Computed values

A Va_N-Si_B pair in c-BN (charge +1, spin 1/2, about Cs symmetry, nucleus: B with 4 N at 1.56 to 1.57 Å, 2.49 Å from the atom with the most spin, mean of 2 alike) was studied in HSE06 (remark: in a test radical the isotropic part was over 25% off the all-electron value), where its boron-11 hyperfine tensor eigenvalue closest to zero equals 6.81 MHz, its middle ¹¹B hyperfine tensor eigenvalue (ordered by magnitude) equals 7.14 MHz, its largest-magnitude principal value of A(¹¹B) equals 11.0 MHz and its core contribution to A_iso(¹¹B) equals -1.04 MHz.
Within r²SCAN-D4//ωB97X-D3(BJ), an intermediate species in the vapor-phase ligand exchange of RuF₅ with Al(CH₃)₂Cl producing RuClF₄ and Al(CH₃)₂F (quartet, with both the old and the new bonds) (remark: not checked against measurements) is found to have a relative enthalpy at 298 K (vs. separated reactants) of -190.4 kJ mol⁻¹.
A Si_Hf-Al_Hf pair in baddeleyite-type HfO₂ (charge 0, spin 1/2, about C1 symmetry, nucleus: Hf with 7 O at 2.02 to 2.29 Å, 2.15 Å from the atom with the most spin) was studied in DD-PBE0 on HSE06 geometries (remark: a lower, rearranged state exists), where its spin-up minus spin-down electron count in the atom's Voronoi cell equals -0.003 electrons.
Within r2SCAN, an O atom (bonded to 2 In and 2 Zn; 3.73 Å from the defect) at an O vacancy holding two H (charge +2; as one H on metal and a hydroxyl; the missing O was bonded to 4 In; nearest metals In at 2.1 Å, In at 2.3 Å, In at 2.5 Å, In at 2.6 Å and Ga at 3.3 Å) in amorphous In-Ga-Zn-O (In:Ga:Zn = 4:1:1) (remark: not checked against measurements; a learned potential made the glass; without the cell's charged background, about 0.2 eV higher per unit of positive charge; with the core hole its sign may differ) is found to have an initial-state oxygen 1s core-electron binding energy minus its mean value in the film without defects of -0.50 eV and an initial-state oxygen 1s core-electron binding energy minus that of the same atom without the defect of 0.07 eV.
AlN (P63mc) with Si on 1.39% of the Al sites (6.7×10²⁰ cm⁻³) (periodic array of neutral dopants, at the undoped r2SCAN lattice, site symmetry m, no spin-orbit coupling) was studied in LAK on r²SCAN geometries (remark: not checked against measurements), where its computed host bandgap before doping equals 5.366 eV.
An O atom (bonded to 3 Ga; 3.20 Å from the defect) at interstitial H (charge -1; as H on metal; nearest metals Zn at 1.6 Å, Ga at 1.8 Å, Ga at 2.6 Å, Ga at 3.2 Å and In at 3.2 Å) in amorphous In-Ga-Zn-O (In:Ga:Zn = 1:2:1) was studied in r2SCAN (remark: not checked against measurements; a learned potential made the glass; usually not the lowest form at this charge; includes a lasting rearrangement of the glass; without the cell's charged background, about 0.2 eV higher per unit of positive charge; with the core hole its sign may differ), where its initial-state oxygen 1s core-electron binding energy minus its mean value in the film without defects equals -0.26 eV and its initial-state oxygen 1s core-electron binding energy minus that of the same atom without the defect equals -0.12 eV.
an isolated C atom on unsupported monolayer WSe₂ (1H phase) with one upper-surface Se vacancy was studied in r²SCAN+rVV10 (remark: r2SCAN+rVV10 missed the one such barrier measured; bonds of the sheet break open), where its transition-state energy for permeation relative to the free atom equals -2.39 eV.
A Cᵢ-As_C pair in cubic diamond (C) (charge +2, C1 but nearly Cs symmetry, local vibrational mode: the highest of 3 found about its light atoms, mainly a stretch of C-C) was studied in r2SCAN, where its harmonic isotopic shift Δν relative to ¹²C on ¹³C labeling of the defect's C atom equals -36.6 cm⁻¹ and its harmonic frequency shift on substituting ¹³C for ¹²C at a neighbouring site 1.30 Å from the defect C atom equals -29.2 cm⁻¹.
Within HSE06 on r²SCAN geometries, a Ga atom (bonded to 4 O at 1.83 to 1.86 Å) (the lower in coupling of 2 such) in amorphous In-Ga-Zn-O (In:Ga:Zn = 2:3:1) (pristine structure from quench run 5) (remark: such values missed their lab check; a learned potential made the glass) is found to have a ⁷¹Ga quadrupole coupling C_Q (eQV_zz/h) of -16.5 MHz.
A Nb_Zr-Hf_Zr pair in monoclinic ZrO₂ in P2₁/c (charge -1, spin 1, about C1 symmetry, nucleus: Nb with 7 O at 2.11 to 2.28 Å, part of the defect and with the most spin) was studied in DD-PBE0 on HSE06 geometries (remark: transition-metal guests' couplings missed their lab check; the orbital term is left out, and may be large), where its anisotropic hyperfine constant b of ⁹³Nb (A∥ = a + 2b) equals 25.2 MHz.
A F_N-As_N pair in wurtzite GaN in P6₃mc (charge +1, spin 1/2, about C1 symmetry, nucleus: F with 3 Ga at 1.99 to 2.29 Å, part of the defect, 2.54 Å from the atom with the most spin) was studied in DD-PBE0 on HSE06 geometries (remark: this charge is never the stable one), where its ¹⁹F isotropic hyperfine interaction A_iso equals 959 MHz, its anisotropic hf coupling A_aniso of ¹⁹F (A∥ = A_iso + 2A_aniso) equals 99.8 MHz and its spin-up minus spin-down electron count in the atom's Voronoi cell equals 0.099 electrons.
A Zn_Sn-Nb_Sn pair in rutile SnO₂ in P4₂/mnm (charge 0, spin 1/2, about Cs symmetry, nucleus: Sn with 6 O at 2.05 to 2.07 Å, 4.8 Å from the atom with the most spin, mean of 2 alike) was studied in r²SCAN on HSE06 geometries, where its spin-up minus spin-down electron count in the atom's Voronoi cell equals 0.000 electrons.
One Kr atom in glassy HfAl₂O₅ (at one cell's bottleneck, in a ring of 4 Al, 2 Hf and 6 O atoms, centred 1.54 Å from the nearest atom of the undisturbed glass, closest contact Kr to O 2.54 Å) was studied in r²SCAN on r²SCAN+rVV10 geometries (remark: not checked against measurements; a learned potential made the glass; bonds of the glass change; a lower path may be missing), where its energy barrier for permeation from the gas phase to the highest saddle point on the most favourable path through the glass equals 6.10 eV and its energy barrier for diffusion along the easiest path through the glass (highest point minus lowest-energy site) equals 4.25 eV.
Within r²SCAN+rVV10, Ge(110) with a full top-site H termination (one H per top Ge atom) after adsorbing 4.4 H per nm² (1.36 nm² supercell) (remark: a rebuilt layer, which a real surface needn't reach; this method missed its lab check on level shifts) is found to have a valence-band maximum (VBM) of the upper half-slab on the absolute vacuum scale of -4.49 eV and a CBM of the slab's upper half vs. vacuum of -3.36 eV.
The 13 non-hydroxyl O atoms (those within 4 Å of the defect) at interstitial H (charge -1; as a hydroxyl; nearest metals Ga at 2.5 Å, In at 2.7 Å, Ga at 2.7 Å, In at 2.9 Å and Ga at 3.1 Å) in amorphous In-Ga-Zn oxide (In:Ga:Zn = 3:1:1) was studied in r2SCAN (remark: not checked against measurements; a learned potential made the glass; it may ionize in a larger cell; metals trap two of the electrons, and in HSE06 such forms are almost never as stable as charge +1; includes a lasting rearrangement of the glass; without the cell's charged background, about 0.2 eV higher per unit of positive charge), where its mean O 1s ΔBE (initial state, same atoms, defective minus defect-free) equals -0.07 eV.
A Ga atom (bonded to 5 O; 2.44 Å from the defect) at an O vacancy holding two H (charge +2; as one H on metal and a hydroxyl; the missing O was bonded to 3 Ga; nearest metals Ga at 1.9 Å, Ga at 2.3 Å, Ga at 2.5 Å, Ga at 2.7 Å and Ga at 2.9 Å) in non-crystalline Ga₂O₃ was studied in HSE06 on r²SCAN geometries (remark: such values missed their lab check; a learned potential made the glass), where its ⁷¹Ga quadrupole coupling C_Q (eQV_zz/h) equals -5.8 MHz.
Within r²SCAN on HSE06 geometries, the point defect Cr_Al in wurtzite AlN (charge +2, spin 1/2, about Cs symmetry, nucleus: N with 1 Cr at 1.81 Å and 3 Al at 1.97 to 1.98 Å, 1.81 Å from the atom with the most spin) (remark: in a test radical the isotropic part was over 25% off the all-electron value) is found to have an isotropic ¹⁴N hfcc of -2.99 MHz and a ¹⁴N dipolar HFCC A_dip (A∥ = A_iso + 2A_dip) of 2.68 MHz.
An O atom (bonded to 1 In and 2 Ga; to 2 In and 2 Ga without the defect; 2.83 Å from the defect) at an O vacancy (charge +2; the missing O was bonded to 2 In and 1 Ga; nearest metals Ga at 2.6 Å, In at 2.6 Å, In at 2.8 Å, In at 3.2 Å and In at 3.4 Å) in amorphous In-Ga oxide (In:Ga = 2:1) was studied in r2SCAN (remark: such values missed their lab check; a learned potential made the glass; includes a lasting rearrangement of the glass), where its ¹⁷O quadrupole coupling constant (C_Q) equals 5.49 MHz and its EFG asymmetry parameter η equals 0.42.
Within PBEsol, the band of the C-C stretch of CH3 bonded to C (one mode per cell) at the reacting site after the step O-H* + ZnEt2 → O-ZnEt* + C2H6 on amorphous InGaZnO4 with 6.9 OH per nm² (1.2 nm² cell) (remark: one small patch, and a learned potential made the glass; the product may have lower forms) is found to have an average length of the stretching bonds of 1.527 Å.
Within r2SCAN, grain-boundary diffusion of N along the Σ11 (113)[11̄0] symmetric tilt boundary of fcc Ir (remark: this method missed its lab check) is found to have an activation energy Q for diffusion parallel to [11̄0], incl. any defect formation of 1.25 eV, an activation energy Q for diffusion parallel to [332̄], incl. any defect formation of 1.54 eV, a minimum activation energy over directions, referenced to bulk diffusion of -1.01 eV and an effective boundary activation energy with segregation, Q_gb + E_seg, minus the bulk activation energy (lowest-Q direction) of -1.51 eV.
polar orthorhombic (Pca21) ZrO2 with Y on 12.5% of the cation sites and compensating vacancies on 3.12% of the O sites ((001) film at +2% biaxial strain, one quasi-random Zr28Y4O62 cell, uniform polarization reversal with the polar and spacer layers swapping roles) was studied in r2SCAN (remark: not checked against measurements; a more distorted form of the stress-free polar phase is lower), where its total energy change on polarization reversal with the dopant configuration frozen equals 14.3 meV per formula unit and its P_sp (half the switching charge along c) equals 35.6 μC cm⁻².
Within LAK on r²SCAN geometries, a Zn atom (bonded to 4 O; 2.28 Å from the defect) at an O vacancy with one H 3.6 Å away (charge -1; as H on metal; the missing O was bonded to 2 In and 2 Zn; the metals nearest to the vacant site are In at 1.8 Å, In at 2.1 Å, Zn at 2.3 Å, Zn at 2.4 Å and In at 3.5 Å) in amorphous In-Ga-Zn-O (In:Ga:Zn = 1:1:4) (remark: such values missed their lab check; a learned potential made the glass; it may ionize in a larger cell; metals trap two of the electrons, and in HSE06 such forms are almost never as stable as charge +1) is found to have an electric quadrupole interaction constant C_Q(⁶⁷Zn) of 22.6 MHz.
A Ga atom (with a share of the trapped electrons; neighbours O at 1.87, 1.89 and 1.89 Å; nearest metal Zn at 2.41 Å; 1.49 Å from the defect) at an O vacancy with one H 2.3 Å away (charge -1; as H on metal; the missing O was bonded to 1 Ga and 3 Zn; the metals nearest to the vacant site are Zn at 1.3 Å, Ga at 1.5 Å, Zn at 2.0 Å, Zn at 2.4 Å and Zn at 3.5 Å) in amorphous gallium zinc oxide with an atomic Ga:Zn ratio of 1:5 was studied in LAK on r²SCAN geometries (remark: such values missed their lab check; a learned potential made the glass; metals trap two of the electrons, and in HSE06 such forms are almost never as stable as charge +1), where its ⁷¹Ga quadrupole coupling C_Q (eQV_zz/h) equals -17.9 MHz and its EFG asymmetry parameter η equals 0.46.
Within r2SCAN, interstitial F at the coincidence interface of Pnma NiSi(010) with Ta-terminated WC-type TaN(0001) (one solute atom per 1.42 nm², matched at 5:19 surface cells, rotated by 7.4°, TaN strained by 3.5% and -3%) (remark: this method missed its lab check; an idealized interface, with no sites tried inside the TaN; the host has moments that may be an artifact; the conductor would break within itself first) is found to have a Rice-Wang strengthening energy per solute atom (positive = strengthening, negative = embrittling), solute remaining on the NiSi surface of -2.40 eV and a solute-induced change in the work of separation per unit area, with the solute left on the NiSi fracture surface of -0.27 J/m2.